{"compound": "Sr2CuF6", "space_group": "Cmce", "system": "Au substituting for Cu, 1 in 4", "method": "PBEsol", "remark": "doubtful", "net spin magnetic moment per cell [μB]": 0.000, "highest spin moment of any atom [μB]": 0.707}